{"formula": "Pb3GeSe4", "sg": "R-3m", "xc": "rVV10", "V/N [Å³/atom]": 30.9}
{"formula": "C6H3F3", "sg": "C2/c", "case": "at 4.5 GPa", "xc": "HSE06+D3(BJ)", "remark": "without LO-TO splitting", "highest optical phonon frequency at Γ [cm-1]": 3320}
{"formula": "Hf4Ni4BiSb3", "sg": "P2_1/m", "xc": "SevenNet-l3i5 (machine-learned potential)", "remark": "doubtful: it includes the strain energy of another functional's geometry", "E_f [eV per atom]": -0.42}
{"formula": "Cd6S2SeTe3", "sg": "Cm", "case": "+2% biaxial strain in the (001) plane", "xc": "HSE06 hybrid DFT", "calculated E_g [eV]": 1.26}
{"formula": "Ga5AlP2As4", "sg": "Pmm2", "xc": "r2SCAN meta-GGA", "V/N [Å³/atom]": 21.9}
{"formula": "SrCu5Te6", "sg": "C2/m", "xc": "r2SCAN meta-GGA", "average of the 6 shortest interatomic distances from the Cu site [Å]": 2.913}
{"formula": "SrY2S3", "sg": "P-3m1", "case": "started as P-3m1 (form 1)", "xc": "GGA-PBEsol", "density of states within about 0.4 eV of the Fermi energy [states/eV per atom]": 0.341}
{"formula": "C44H34N2Se6", "sg": "P-1", "xc": "r²SCAN+D3(BJ)", "remark": "doubtful: it includes the strain energy of another functional's geometry", "E_f [eV per atom]": 0.00}